Calculated properties

Task: estimate the WC result for SrLaAg<sub>2</sub>Ga<sub>2</sub> (space group No. 164) (+2.4% strain along [11-20], no Poisson relaxation).
Answer: DOS near E<sub>F</sub> (about ±0.2 eV) 0.925 states/eV per atom

Task: estimate the BLYP result for BaZn (space group No. 221) (remark: doubtful: it relaxed to a cell whose proportions differ from the given one's by over 8%).
Answer: DOS near E<sub>F</sub> (about ±0.2 eV) 0.686 states/eV per atom, average band velocity magnitude at E<sub>F</sub> 6.776 10⁵ m/s, polarization-averaged intraband plasma energy 5.233 eV, basal-plane Drude plasma energy ħω_p 5.213 eV, Drude plasma frequency for light polarized along c 5.272 eV and product of resistivity and electron mean free path, averaged over directions 13.32 10⁻¹⁶ Ω m²

Task: estimate the PBEsol result for L11 PtCu (space group No. 166) (+4.5% (11-20) biaxial strain, out-of-plane dimension fixed).
Answer: DOS near E<sub>F</sub> (about ±0.2 eV) 0.472 states/eV per atom, average band velocity magnitude at E<sub>F</sub> 6.985 10⁵ m/s, E(ε) − E(0) 76.42 meV atom⁻¹ and direction-averaged in-plane stress σ<sub>ip</sub> (positive for tension) 17.93 GPa

Task: estimate the r2SCAN result for Zr<sub>2</sub>RuRh (space group No. 225).
Answer: DOS near E<sub>F</sub> (about ±0.2 eV) 0.760 states/eV per atom, average band velocity magnitude at E<sub>F</sub> 4.210 10⁵ m/s, Voigt–Reuss–Hill shear modulus 43.82 GPa, Hill Young's modulus E<sub>H</sub> 121.8 GPa, elastic tensor component C<sub>11</sub> 224.2 GPa and elastic tensor component C<sub>12</sub> 163.9 GPa